Simulation summary

With DD-PBE0 on HSE06 geometries, we obtain for an Al–Ca defect pair (Al$_{\mathrm{Ga}}$–Ca$_{\mathrm{Ga}}$) in GaN (charge 0, spin 1/2, about C1 symmetry, nucleus: Ca with 4 N at 2.20 to 2.26 Å, part of the defect, 2.26 Å from the atom with the most spin) a ⁴³Ca quadrupolar coupling constant C$_{Q}$ of -3.32 MHz and a N↑ − N↓ in the atom's Voronoi cell of 0.040 electrons.

Calculations on gaseous ZnI2 (name: zinc diiodide) with G0W0@ωB97X-D3(BJ)//ωB97X-D3(BJ) yield an electron binding energy of occupied level 1, numbered downward from the highest with degenerate levels taken together of 10.0 eV.

Calculations on C on O's site next to Sc on Hf's site in HfO2 (Pca21) (in its lowest form at each charge) with DFT (r2SCAN) (remark: not checked against measurements) yield a relaxation volume at charge -1, Fermi level at the top of the valence band of 7.1 Å³, a relaxation volume at charge -1, Fermi level at the bottom of the conduction band of 5.3 Å³, a slope of defect formation energy vs. (001) biaxial tensile strain, charge state -1, Fermi level at VBM of -71 meV/% and a slope of defect formation energy vs. tensile strain, uniaxial stress along [100], charge -1, Fermi level at the valence band edge of 77 meV/%.

Calculations on sodium at the Σ9 (114)[1$\bar{1}$0] symmetric tilt grain boundary in bcc molybdenum (solute swapped for a Mo atom 2.6 Å from the plane of the boundary, one per 0.84 nm² of boundary area) with DFT (r2SCAN) (remark: this method missed its lab check) yield an E$_{seg}$ vs. substitutional solute in bulk Mo (E$_{seg}$ < 0: segregation favored) of -0.07 eV.

Calculations on Mg on Ga's site next to Zn on Ga's site in β-Ga2O3 (C2/m) (charge -1, spin 1/2, on the Ga site with 4 O at a mean 1.84 Å and the Ga site with 6 O at a mean 2.00 Å, about C1 symmetry, nucleus: Ga with 4 O at 1.81 to 1.88 Å, 1.88 Å from the atom with the most spin) with hybrid DFT (HSE06) (remark: the isotropic part lacks core polarization) yield a principal value of A(⁶⁹Ga) closest to zero of -75.6 MHz, an intermediate-magnitude principal value of the ⁶⁹Ga hyperfine tensor of -77.7 MHz and a principal value of A(⁶⁹Ga) with the greatest magnitude of -80.6 MHz.

Calculations on a Ge-centred dangling bond with O₂Ge back-bonds near the interface of GeO$_{2}$ on Ge(001), model #2 (1.1 Å into the amorphous GeO2 from interface 1, total charge 0, reaction: Ge• + NH3 → Ge-NH2 + H) with r2SCAN+rVV10 + transition-state theory with a kT/h prefactor (remark: one path at one site in one model; the bonds that change differ from those named; the released atom ends up bonded, not free; a carrier stays in the bands, so the reacting atoms have another charge; not checked against measurements) yield a lg(k$_{f}$/s⁻¹), ZPE-corrected, at 125 °C of -4.2, a lg(k$_{f}$/s⁻¹), ZPE-corrected, at 400 °C of 3.0, a zero-point-corrected log10 of the reverse reaction rate in s⁻¹ at 125 °C of 1.0 and a zero-point-corrected log10 of the reverse reaction rate in s⁻¹ at 400 °C of 6.1.

With rev-vdW-DF2, we obtain for the band of the bend of CH bonded to two C and Ru (mixed with the bend of CH bonded to two C and Ir; the 3rd highest in wavenumber of 6 such; 3 modes per cell) at the reacting site after the step RuCp2 → Ru(C5H5)* + C5H5* on Ir(111)-(2×2)-O (fcc hollow, 1/4 ML) (simulation cell of 1.0 nm²) (remark: such values missed their lab check in r2SCAN+rVV10; the product may have lower forms) an intensity-weighted band center in the harmonic approximation of 1035 cm^-1.

With HSE06//r2SCAN+rVV10, we obtain for the removal of one surface atom as GeCl(g) on H-terminated Ge(110) (one H per top Ge atom) with 4.4 H per nm² replaced by Cl (cell area 1.36 nm²) (remark: not checked against measurements; an upper bound) an energy cost of removal at the easiest site found, with any ligands abstracted from the surface of 4.12 eV.

With ωB97M-V//r2SCAN+rVV10, we obtain for the reaction Ag* + THF(g) → Ag(THF)* at a top Ag atom (originally bonded to 4 Cl) on AgCl(100) (cell area 1.81 nm²) (remark: not checked against measurements; the whole slab distorted, so it may not be the real surface) a reaction energy of ligand uptake of -0.72 eV.

With harmonic transition-state theory on optB88-vdW//rev-vdW-DF2, we obtain for the reaction AlH(CH3)2* → Al(CH3)2* + H* on Al-terminated γ-TiAl(110) precovered with 4.4 N(CH3)2 per nm² (A = 1.37 nm²) (remark: the same calculation in rev-vdW-DF2 missed its lab check on clean surfaces' barriers; the layer rearranges into a higher form than its reference, and a lower one may exist) a log10(k$_{rev}$/s⁻¹) at 300 °C, per site at unit coverages of 5.4 and a log10(reaction probability per collision from the gas) at 300 °C, site blocking by the layer ignored of 0.0.

With HSE06//r2SCAN+rVV10, we obtain for the removal of one surface atom as PO(g) on InP (110) surface, bare before adsorption, with 4.1 × 10¹⁴ O atoms/cm² adsorbed (cell area 1.47 nm²) (remark: not checked against measurements; a rebuilt layer, which a real surface needn't reach; an upper bound) an energy cost of removal at the easiest site found, with any ligands abstracted from the surface of 4.86 eV.

With RPBE//rev-vdW-DF2, we obtain for the reaction Ru(CH2CHCH2)2(cod)(g) + 3 HCHO(g) → Ru(s) + 7 C2H2(g) + 3 CO(g) + 7 H2(g) (cod: 1,5-cyclooctadiene) (remark: this method missed its lab check, putting depositions too far uphill) a ΔE$_{el}$ for the reaction of 15.68 eV, a reaction free energy at 200 °C with each gas at 1 bar of 4.24 eV, a reaction free energy at 300 °C with each gas at 1 bar of 2.28 eV and a reaction free energy at 400 °C with each gas at 1 bar of 0.29 eV.